Calculated properties

Q: What does LAK on r2SCAN geometries give for an O atom (bonded to 1 In, 1 Ga and 2 Zn; 2.96 Å from the defect) at an O vacancy holding one H (charge +1; as H on metal; the missing O was bonded to 2 In, 1 Ga and 1 Zn; nearest metals Ga at 1.6 Å, Zn at 2.0 Å, In at 2.2 Å, In at 2.6 Å and Zn at 3.3 Å) in amorphous InGaZnO4 (cooled at 3 K/ps) (remark: such values missed their lab check; a learned potential made the glass)?
A: The ¹⁷O quadrupole coupling constant (C_Q) is 1.87 MHz.